DFT results

rev-vdW-DF2 with HSE06 band edges predicts that the Pt_Zr defect in t-zirconia (with the pure elements as reservoirs) (remark: not checked against measurements) has an E_form (EF at midgap) of 10.46 eV and a favored charge state for the Fermi level at the gap center of 0.00 e.

rev-vdW-DF2 with HSE06 band edges gives the Ga_Te defect in α-tellurium dioxide (No. 92) (with the pure elements as reservoirs) (remark: not checked against measurements) an E_form (EF at midgap) of -1.25 eV and a favored charge state for the Fermi level at the gap center of -1 e.

HSE06 predicts that the N_C defect in 4H-silicon carbide (on the 2b site with 4 Si neighbours at a mean 1.88 Å, with the pure elements as reservoirs) (remark: not checked against measurements) has an E_form (EF at midgap) of -1.10 eV, a favored charge state for the Fermi level at the gap center of 1 e and a formation energy at the VBM for charge state +1 of -2.67 eV.

rev-vdW-DF2 with HSE06 band edges gives the Zn_Zr defect in HZO (No. 65) (with the pure elements as reservoirs) (remark: not checked against measurements) an E_form (EF at midgap) of 6.74 eV and a favored charge state for the Fermi level at the gap center of -2 e.

rev-vdW-DF2 with HSE06 band edges gives interstitial Zn in zinc-blende BP (F-43m) (with the pure elements as reservoirs) (remark: a lower state may be missing; not checked against measurements) an E_form (EF at midgap) of 6.36 eV and a favored charge state for the Fermi level at the gap center of 2 e.

rev-vdW-DF2 with HSE06 band edges predicts that the Ru_Sn defect in alpha-tin monoxide (No. 129) (with the pure elements as reservoirs) (remark: an unsure finite-size correction; not checked against measurements) has an E_form (EF at midgap) of 3.56 eV and a favored charge state for the Fermi level at the gap center of 0.00 e.

r²SCAN+rVV10 with HSE06 band edges predicts that the Si_i defect in aluminum antimonide (with the pure elements as reservoirs) (remark: a lower state may be missing; not checked against measurements) has an E_form (EF at midgap) of 3.33 eV and a favored charge state for the Fermi level at the gap center of 1 e.

rev-vdW-DF2 with HSE06 band edges gives the Ti_Zn defect in zinc selenide (with the pure elements as reservoirs) (remark: not checked against measurements) an E_form (EF at midgap) of 0.17 eV and a favored charge state for the Fermi level at the gap center of 1 e.

r²SCAN with HSE06 band edges gives the P_Si defect in α-silicon nitride (on the 6c site with 4 N neighbours at a mean 1.73 Å, with the pure elements as reservoirs) (remark: not checked against measurements) an E_form (EF at midgap) of 3.00 eV and a favored charge state for the Fermi level at the gap center of 1 e.

r²SCAN with HSE06 band edges predicts that the Mo_i defect in tetragonal lead titanate (with the pure elements as reservoirs) (remark: a lower state may be missing; an unsure finite-size correction; not checked against measurements) has an E_form (EF at midgap) of 2.35 eV and a favored charge state for the Fermi level at the gap center of 4 e.

HSE06 gives the Hf_Be defect in bromellite (beryllium oxide) (with the pure elements as reservoirs) (remark: a hybrid suits this metal reservoir poorly; not checked against measurements) an E_form (EF at midgap) of 5.19 eV, a favored charge state for the Fermi level at the gap center of 2 e, a formation energy at the VBM for charge state +2 of -4.37 eV, a formation energy at the VBM for charge state +1 of 1.23 eV, a formation energy at the VBM for charge state 0 of 7.99 eV and a formation energy at the VBM for charge state -1 of 15.80 eV.

r²SCAN with HSE06 band edges predicts that interstitial Na in ZrSiO4 (I41/amd) (with the pure elements as reservoirs) (remark: a lower state may be missing; not checked against measurements) has an E_form (EF at midgap) of 0.90 eV and a favored charge state for the Fermi level at the gap center of 1 e.

HSE06 gives the Be_Ga defect in gallium arsenide (with the pure elements as reservoirs) (remark: not checked against measurements) an E_form (EF at midgap) of 0.35 eV, a favored charge state for the Fermi level at the gap center of -1 e and a formation energy at the VBM for charge state -1 of 1.03 eV.

HSE06 gives the Bi_Ta defect in B-tantalum pentoxide (No. 15) (with the pure elements as reservoirs) (remark: a hybrid suits this metal reservoir poorly; not checked against measurements) an E_form (EF at midgap) of 8.53 eV, a favored charge state for the Fermi level at the gap center of 0.00 e, a formation energy at the VBM for charge state +2 of 7.54 eV, a formation energy at the VBM for charge state +1 of 7.90 eV, a formation energy at the VBM for charge state 0 of 8.53 eV and a formation energy at the VBM for charge state -2 of 13.39 eV.

HSE06 predicts that As on Ca's site in CaF2 (Fm-3m) (with the pure elements as reservoirs) (remark: not checked against measurements) has an E_form (EF at midgap) of 8.09 eV, a favored charge state for the Fermi level at the gap center of 1 e, a formation energy at the VBM for charge state +3 of -1.61 eV, a formation energy at the VBM for charge state +1 of 3.36 eV, a formation energy at the VBM for charge state 0 of 9.29 eV and a formation energy at the VBM for charge state -1 of 15.60 eV.

rev-vdW-DF2 with HSE06 band edges predicts that interstitial Ru in wurtzite AlN (P63mc) (with the pure elements as reservoirs) (remark: a lower state may be missing; an unsure finite-size correction; not checked against measurements) has an E_form (EF at midgap) of 7.98 eV and a favored charge state for the Fermi level at the gap center of 2 e.